Computed values

- Hf3Zr3C2N4 in P3m1, O substituting for C (next to 6 Zr), 1 in 6: HSE06 substitutional energy -3.18 eV